First-principles data

formula & symmetry & system & method & result \\
\hline
CaCoPdGe2 (100) surface & I-4m2, tetragonal & 6.1 Å slab & TASK & density of states within about 0.2 eV of the Fermi level 0.501 states/eV per atom; spin polarisation near the Fermi level -16.16 % \\
Ni2AlP (010) surface & P21/c, monoclinic & 8.2 Å slab & r2SCAN+rVV10 & density of states within about 0.2 eV of the Fermi level 0.500 states/eV per atom \\